DFT results

According to PW91, Ga3AlP4 (Amm2) (-1% biaxial strain in the (001) plane) has a volume of 20.9 Å³/atom.
According to PET-OMat-S (machine-learned potential), LiCr2O4 (Fd-3m) has a volume of 10.4 Å³/atom.
At the r2SCAN level, CaKO6TaZr (F-43m) (under 2 GPa pressure) shows a volume of 13.2 Å³/atom.
At the vdW-DF-cx level, O2SeSnTi (Pmm2) shows a volume of 17.2 Å³/atom.